Computed values

At the PBEsol+DMFT level, PtRu3 (Pm-3m) shows a largest lasting moment of a d shell in the paramagnet of 0.142 μB, a largest instantaneous moment of a d shell of 1.594 μB and a mass enhancement of the quasiparticles of 1.221.